SevenNet-l3i5 (machine-learned potential) gives AgCu (space group P4/mmm, #123) a lowest optical phonon frequency at Γ (imaginary shown as negative) of 138.6 cm-1.
DFT-HSE06 predicts that Ta3CrAl2C2 (space group P3m1, #156) has a lowest optical phonon frequency at Γ (imaginary shown as negative) of 72.57 cm-1.
SevenNet-0 (machine-learned potential) predicts that Sr3Ta2O3S4 (space group P6_3, #173) has a lowest optical phonon frequency at Γ (imaginary shown as negative) of 51.33 cm-1.
DFT-PBEsol predicts that CaMnF6 (space group P312, #149) has a lowest optical phonon frequency at Γ (imaginary shown as negative) of 71.42 cm-1.
SevenNet-0 (machine-learned potential) predicts that Ca2TiSnO6 (space group Fm-3m) has a lowest optical phonon frequency at Γ (imaginary shown as negative) of -217.6 cm-1.
DFT-PBEsol predicts that Ag5Al4 (space group Immm) has a lowest optical phonon frequency at Γ (imaginary shown as negative) of 38.24 cm-1.
MACE-MPA-0 (machine-learned potential) gives FeNi4 (space group I4/m, #87) a lowest optical phonon frequency at Γ (imaginary shown as negative) of 175.7 cm-1.
PET-OMAD-S (machine-learned potential) predicts that AgZn4As3 (space group R-3m, #166) has a lowest optical phonon frequency at Γ (imaginary shown as negative) of 22.53 cm-1.
PET-OMAD-S (machine-learned potential) gives Cd2Pb2SbPAs2 (space group P1) a lowest optical phonon frequency at Γ (imaginary shown as negative) of 23.86 cm-1.
DFT-PBEsol gives Ga2AlP2As (space group I4/mmm, #139) a lowest optical phonon frequency at Γ (imaginary shown as negative) of 39.06 cm-1.
PET-MAD-S 1.6 (machine-learned potential) gives TaHfW4 (space group C2/m, #12) a lowest optical phonon frequency at Γ (imaginary shown as negative) of 106.9 cm-1.
DFT-PBEsol predicts that Hf3Zr2In3 (space group Immm, #71) has a lowest optical phonon frequency at Γ (imaginary shown as negative) of 78.34 cm-1.